Simulation summary

crystal; symmetry; system; observed; theory; remark; result
BiSbSeTe2; R3m; -; -; LDA; doubtful: it includes the strain energy of another functional's geometry; energy of formation -0.20 eV/atom
Mo4Nb2Ti; Cm, monoclinic; point defect Hf_{Nb} (14-fold site), 1 of 8 replaced; -; PBEsol; -; substitution energy 0.34 eV
delafossite AlCuO2; R-3m, rhombohedral; neutral point defect Cu_{Al}, (0001) biaxial strain ε = +0.8%, 28-atom cell, relative to the pure elements; -; r²SCAN; doubtful: it includes the strain energy of another functional's geometry; defect formation energy 6.54 eV
Cu4Ni; C2/m, monoclinic; -; -; PBE; -; energy of formation 0.01 eV/atom
ordered Na0.75Li0.25S; P-6m2, hexagonal; -; -; PBEsol; -; mean electron mass 0.41 m_e
galena (PbS); -; (001) surface plane, d_slab = 11.8 Å; bulk PbS (NaCl type, Fm-3m): band gap = 0.42 eV; HSEsol; -; computed band gap 1.70 eV
A15 Mo3Si; Pm-3n, cubic; point defect As_{Si}, 1 of 8 replaced; -; PBEsol; -; substitution energy 1.14 eV
Cu5Ni(010) slab; Cmmm, orthorhombic; d_slab = 15.9 Å; -; PBEsol; -; "mean distance to the nearest neighbour 2.480 Å; distance between the film's outermost nuclei 14.09 Å; shortest distance between two atoms 2.452 Å"
Rh4Co3FeSc4; P2/m, monoclinic; -; -; PBE; -; energy of formation -0.54 eV/atom
MgGeO3; C2/m; (100) surface, 11.6 Å film; -; PBEsol; -; ionization energy 6.89 eV
ordered Si0.5Ge0.125Sn0.375; Cm, monoclinic; neutral point defect Sn_{Ge}, relative to the pure elements, supercell of 32 atoms; -; r²SCAN; doubtful: it includes the strain energy of another functional's geometry; defect formation energy -0.04 eV
ordered Zr0.2Ti0.8N; Immm, orthorhombic; -; -; PBE; -; density of states within about 0.4 eV of the Fermi level 0.432 states/eV per atom